{"formula": "Ru_Si at the (101) twin boundary in C54 TiSi₂", "case": "on the Si site 2.1 Å from the boundary plane, 1 solute atom per 0.80 nm², a < b < c setting", "xc": "r²SCAN", "remark": "not checked against measurements", "segregation energy relative to a substitutional site in bulk TiSi₂ (negative = favorable segregation) [eV]": -0.03}